1. ordered AlP0.5As0.25Sb0.25 (Pmm2), +2% uniaxial strain along [010], other dimensions held: r²SCAN elastic strain energy 4.033 meV atom⁻¹, uniaxial stress (+ tensile, − compressive) 2.779 GPa
2. W3S5Se, sheet, +1.5% uniaxial strain along a shortest lattice vector: r²SCAN elastic strain energy 2.781 meV atom⁻¹, uniaxial stress as force per unit width (positive for tension) 2.031 N/m
3. Ti3SrBa2O9 (P-3m1), -1% uniaxial strain along [11-20]: rigid-ion Morse (force field) elastic strain energy 0.961 meV atom⁻¹, uniaxial stress (+ tensile, − compressive) -2.482 GPa
4. Sn3CdPb2Te6 (P4/mmm), -0.5% uniaxial strain along [110]: GGA-PBEsol elastic strain energy 0.398 meV atom⁻¹, uniaxial stress (+ tensile, − compressive) -0.614 GPa
5. TaKO3 (Pm-3m), -1.6% biaxial strain in the (001) plane: GGA-PBE elastic strain energy 9.926 meV atom⁻¹, average in-plane stress (tensile positive) -8.136 GPa
6. ZnBaF4 (Cmc2_1), +0.5% uniaxial strain along [100]: GGA-PBEsol elastic strain energy 0.099 meV atom⁻¹, uniaxial stress (+ tensile, − compressive) 0.385 GPa
7. ordered In0.5Ga0.5N (Pmc2_1), +1.5% uniaxial strain along [010], other dimensions held: PET-MAD-S 1.6 (machine-learned potential) elastic strain energy 2.573 meV atom⁻¹, uniaxial stress (+ tensile, − compressive) 4.089 GPa
8. Ge3Si (R3m), +1.2% biaxial strain in the (11-20) plane: Tersoff (force field) elastic strain energy 3.551 meV atom⁻¹, average in-plane stress (tensile positive) 2.109 GPa
9. SnSi5 (P3m1), -2.4% biaxial strain in the (0001) plane: r²SCAN elastic strain energy 16.57 meV atom⁻¹, average in-plane stress (tensile positive) -5.101 GPa
10. ordered CuIn0.5Al0.5O2 (Imm2), +1% biaxial strain in the (100) plane: SevenNet-0+D3(BJ) (machine-learned potential) elastic strain energy 2.502 meV atom⁻¹, average in-plane stress (tensile positive) 3.325 GPa
11. Mo6W (Fmmm), -1% biaxial strain in the (010) plane: PET-MAD-S 1.6 (machine-learned potential) elastic strain energy 3.467 meV atom⁻¹, average in-plane stress (tensile positive) -3.595 GPa
12. K4Li2AsP (Amm2), -1.5% biaxial strain in the (001) plane: optB88-vdW elastic strain energy 1.571 meV atom⁻¹, average in-plane stress (tensile positive) -0.608 GPa
13. CuPt-ordered InAlP2 (R3m), +1.5% uniaxial strain along [11-20]: PET-OMat-S+D3(BJ) (machine-learned potential) elastic strain energy 1.475 meV atom⁻¹, uniaxial stress (+ tensile, − compressive) 1.390 GPa
14. ordered Hf0.25Zr0.25Ti0.5GeSi (C2), -1.2% uniaxial strain along [100]: CHGNet 0.3.0 (machine-learned potential) elastic strain energy 0.899 meV atom⁻¹, uniaxial stress (+ tensile, − compressive) -1.516 GPa
15. TiSe2, nanosheet, +1.5% biaxial strain in its plane: PET-MAD-S 1.6 (machine-learned potential) elastic strain energy 4.236 meV atom⁻¹, mean in-plane 2D stress (positive = tensile) 1.225 N/m
16. Zn3LuPAs2 (P-6m2), -1% uniaxial strain along [0001]: rev-vdW-DF2 elastic strain energy 1.142 meV atom⁻¹, uniaxial stress (+ tensile, − compressive) -1.460 GPa